[r2SCAN+rVV10] P4₂/mnm SnO₂(100) on a Pnma CaSnO₃(001) substrate: interfacial work of separation = 2.71 J/m2, shortest interatomic distance across the interface = 2.01 Å, interface dipole Δ = 2.00 eV
[r2SCAN+rVV10 with HSE06 band edges] Fm3̄m LiF(100) grown on Pbam PbZrO₃(011): valence band offset (LiF relative to PbZrO₃) = -4.09 eV, conduction band offset (LiF relative to PbZrO₃) = 4.22 eV
[r2SCAN+rVV10 with HSE06 band edges] P6₃mc AlN(112̄0) grown on Cm ScAl₃N₄(010) [wurtzite (11-20)]: valence band offset (AlN relative to ScAl₃N₄) = -0.105 eV, conduction band offset (AlN relative to ScAl₃N₄) = 0.499 eV
[r2SCAN+rVV10] P3̄m1 CaO₂H₂(0001) on a P4/nmm AcOCl(001) substrate: interfacial work of separation = 0.224 J/m2, shortest interatomic distance across the interface = 2.36 Å, interface dipole Δ = -0.347 eV
[r2SCAN+rVV10] P4̄m2 InGaAs₂(100) [zincblende (110)] on a Pmc2₁ ScAlN₂(010) [wurtzite (10-10)] substrate: interfacial work of separation = 1.30 J/m2, shortest interatomic distance across the interface = 2.19 Å, interface dipole Δ = 2.20 eV
[r2SCAN with HSE06 band edges] PtSi on ZnSe(001) (remark: this method failed a lab check: a barrier's change between two contacts on one III–V crystal; this method failed a lab check: a barrier's change between two nitrides or other such compounds on Si or Ge): electron Schottky barrier = 1.15 eV, hole Schottky barrier = 1.14 eV
[r2SCAN] LiC₉ (lithium carbide) (No. 191): calculated band gap = 0.00 eV
[r2SCAN+rVV10] I4₁md TaAs(101) on a F4̄3m GaSb(110) substrate (remark: this method failed a lab check: work of separation): interfacial work of separation = 1.70 J/m2
[r2SCAN+rVV10] P4₂/mnm MoO₂(100) on a Pmc2₁ AlGaN₂(100) [wurtzite (11-20)] substrate, lattice match 2: shortest interatomic distance across the interface = 1.75 Å, interface dipole Δ = 1.70 eV
[r2SCAN] W on amorphous Al2O3 (remark: a learned potential made the glass): work function of the separated electrode = 4.41 eV, unrelaxed work of adhesion = 2.44 J/m2
[r2SCAN+rVV10] Fm3̄m Mg₂Si(111) on a Pnma SrCaSi(100) substrate: interfacial work of separation = 0.995 J/m2, shortest interatomic distance across the interface = 2.61 Å, interface dipole Δ = 1.16 eV
[r2SCAN+rVV10] R32 Ga₇Te₁₀(011̄2) on a P3₂21 SiO₂(011̄1) substrate: shortest interatomic distance across the interface = 1.84 Å